{"formula": "RhIr4Al5", "sg": "P4/mmm", "xc": "LDA", "computed energy band gap [eV]": 0.00}
{"formula": "TaRhNi4", "sg": "F-43m", "case": "+0.75% biaxial strain in the (001) plane", "xc": "HSE06", "computed energy band gap [eV]": 0.00}
{"formula": "AlSiTe", "sg": "R-3m, #166", "case": "+1.5% shear strain between [1-100] and [0001]", "xc": "rev-vdW-DF2", "computed energy band gap [eV]": 0.84}
{"formula": "In4Ga3Sb3As4", "sg": "R3m, #160", "xc": "r²SCAN", "computed energy band gap [eV]": 0.00}